PBEsol run on GeSi₃O₈ [#65] finished: lattice parameter a = 5.988 Å, unit cell dimension b = 6.034 Å, length of lattice vector c = 5.466 Å
PBE run on SnSi7 [P-4m2], Al substituting for Si (site 3 of 4), 1 in 28 finished: lattice parameter a = 3.963 Å, length of lattice vector c = 11.35 Å, mean dopant–neighbour distance over the 4 closest atoms = 2.450 Å, change in cell volume per atom = 0.801 %
r²SCAN run on GaB₅As₆ [#8], Si_As (site 5 of 6), 1 out of 18 finished: lattice parameter a = 13.06 Å, unit cell dimension b = 3.423 Å, length of lattice vector c = 8.343 Å, mean dopant–neighbour distance over the 4 closest atoms = 2.044 Å, change in cell volume per atom = -0.681 %
PBE+D3(BJ) run on PtPBr [#156] finished: lattice parameter a = 3.504 Å, length of lattice vector c = 5.927 Å, density = 8.062 g/cc, average nearest-neighbor distance ⟨d_NN⟩ = 2.480 Å, average spacing between adjacent layers = 5.927 Å
PBE run on InGaAl2O6 [R3], Mg substituting for In, 1 in 4 finished: lattice parameter a = 5.035 Å, length of lattice vector c = 13.68 Å, mean dopant–neighbour distance over the 6 closest atoms = 2.136 Å, change in cell volume per atom = -1.165 %
PBEsol run on CoNiSi₄ [#166] finished: lattice parameter a = 3.768 Å, length of lattice vector c = 18.50 Å, density = 5.034 g/cc, average nearest-neighbor distance ⟨d_NN⟩ = 2.290 Å, smallest interatomic separation = 2.276 Å
rev-vdW-DF2 run on WSTe [#187] finished: lattice parameter a = 3.339 Å, length of lattice vector c = 13.29 Å
rev-vdW-DF2 run on clausthalite (PbSe) finished: lattice parameter a = 6.167 Å; vs observed: a = 6.125 Å (cubic)